compound; space group; case; theory; volume [Å³/atom]
Mg2ScSn; P4/mmm; (001) in-plane biaxial strain of +1.2%; CHGNet 0.3.0 (machine-learned potential); 22.2